| Crystal | Case | Method | Remark | Result |
|---|---|---|---|---|
| Si(100)-(2×1), with one H on each dimer atom | etch step (*Si)2(*SiH)GeH + F2(g) → (*Si)2GeHF + *SiHF (F2 breaking the Ge-Si dimer bond; Ge in place of the reacting Si atom), 1.18 nm² cell | ωB97M-V//r²SCAN+rVV10 | not checked against measurements | reaction energy (from the separated reactants to the product) -7.09 eV; reaction energy (from the separated reactants to the product, at the best site found) -7.27 eV |
| amorphous Ta2O5 film surface with an areal OH density of 4.7/nm² | reaction [C5H7O2]* + Hf(NMe2)4 → NMe2* + [C5H7O2]Hf(NMe2)3* (Hf(NMe2)4 = tetrakis(dimethylamido)hafnium) at a full inhibitor layer of acetylacetone (enol) (bound by Hacac + OH* → C5H7O2* + H2O; 3.1 per nm²), less one molecule per cell,, cell footprint 1.27 nm² | r²SCAN+rVV10 | not checked against measurements; one patch of a glass that a learned potential made; other bonds change too; the slab has a lower form | reaction energy (from the separated reactants to the adsorbed products) -2.08 eV |
| amorphous Si2N2O (1.7 NH2/nm², 3.4 OH/nm², 3.4 NH/nm²) | reaction OH* + aniline → NHPh* + H2O, cell footprint 1.18 nm² | HSE06-D3(BJ)//r²SCAN+rVV10 | not checked against measurements; its edge-sharing tetrahedra may be unusually reactive; one patch of a glass that a learned potential made; the slab has a lower form | reaction energy (from the separated reactants to the adsorbed products) -0.51 eV; reaction energy (from the separated reactants to the separated products) -0.03 eV; desorption energy of the gaseous product 0.49 eV |
| SiH2Cl2(ads) → SiHCl2(ads) + H(ads) on Si-terminated NiSi2(111) | - | optB88-vdW//rev-vdW-DF2 | not checked against measurements | reaction energy (each species adsorbed separately) -0.75 eV |
| elementary step MoCl2* → MoCl* + Cl* on N-covered Mo(110) with 7.1 preadsorbed N atoms per nm² | 1.12 nm² of surface per periodic cell | rev-vdW-DF2 | this method puts whole depositions too far uphill; the layer rearranges into a higher form than its reference, and a lower one may exist | reaction energy (each species adsorbed separately) -0.24 eV |
| clean (110)-oriented GaSb surface | reaction Te (adatom) + Sb (top layer) → Te (top layer) + Sb (adatom) (an adatom's exchange into the top layer), cell cross-section 1.58 nm² parallel to the surface | RPBE//r²SCAN+rVV10 | not checked against measurements | reaction energy 0.00 eV |
| H-covered Si(001)-2×1 | reaction Ge (second layer) + Si (top layer) → Ge (top layer) + Si (second layer) (direct exchange between the top two layers; the two bonded atoms swap places directly, with no adatom or vacancy to help), 2.36 nm² cell | r²SCAN+rVV10 | not checked against measurements; a bare dimer is flat rather than buckled in some state | reaction energy 0.11 eV |
| surface reaction CCCCC(a) → CCC(a) + C2(a) over Si-terminated PtSi(011) (axes b < a < c) | - | rev-vdW-DF2 | not checked against measurements; the surface itself rearranges | reaction energy (each species adsorbed separately) 1.40 eV |
| the reaction NHN* → NH* + N* on Ru(10-11) | - | rev-vdW-DF2 | not checked against measurements | reaction energy (each species adsorbed separately) -1.69 eV |
| the reaction Ta(N(CH3)2)3* → Ta(N(CH3)2)2* + N(CH3)2* on Al-terminated Al3Ta(110) | - | optB88-vdW//rev-vdW-DF2 | this method puts whole depositions too far uphill | reaction energy (each species adsorbed separately) -0.14 eV |
| glassy AlN | reaction Al-N + HCl → Al-Cl + H-N of one molecule with one Al-N bond, one typical site with d(Al–N) = 1.92 Å, CN(attacked Al) = 4 N, CN(leaving N) = 4 Al, ∠Al–N–Al = 102°, 106° and 124° to this bond | rev-vdW-DF2 on r²SCAN+rVV10 geometries | the same calculation in r2SCAN+rVV10 missed its lab check on reaction energies; a learned potential made the glass; other bonds change too; the search is unsure in glasses with a metal; the molecule falls apart with no barrier | reaction energy (from the free gas and the empty glass, negative if favourable) 2.52 eV |
| SiHF(ads) → SiH(ads) + F(ads) on Si-terminated CoSi2(111) | - | r²SCAN+rVV10//rev-vdW-DF2 | not checked against measurements | reaction energy (each species adsorbed separately) 0.01 eV |
| reaction RhCl(PF3)2* + AlH2* → Rh(PF3)2* + AlH2Cl* on the Al/Rh-terminated RhAl(110) surface | - | optB88-vdW//rev-vdW-DF2 | this method puts whole depositions too far uphill | reaction energy (each species adsorbed separately) -1.39 eV |
| SiCl3CH3_ads → SiCl2CH3_ads + Cl_ads step on the Ru/Si-terminated surface of CsCl-type RuSi(110) | - | r²SCAN+rVV10//rev-vdW-DF2 | not checked against measurements | reaction energy (each species adsorbed separately) -0.75 eV |
| the reaction SiH3SiHSiH3* → SiH3SiH* + SiH3* on Ni-terminated δ-Ni2Si(100) (axes b < a < c) | - | RPBE//rev-vdW-DF2 | not checked against measurements; a bond is so stretched that an adsorbate may be little more than its pieces | reaction energy (each species adsorbed separately) -0.28 eV |
| amorphous Si3N4, surface groups: 4.3 NH2/nm² + 4.3 NH/nm² | reaction benzaldehyde → C7H6O* (in which the surface's Si-N bond parts), cell footprint 1.16 nm² | ωB97M-V//r²SCAN+rVV10 | not checked against measurements; its edge-sharing tetrahedra may be unusually reactive; one patch of a glass that a learned potential made; the slab has a lower form | reaction energy (from the separated reactants to the adsorbed products, with the surface annealed) -1.54 eV |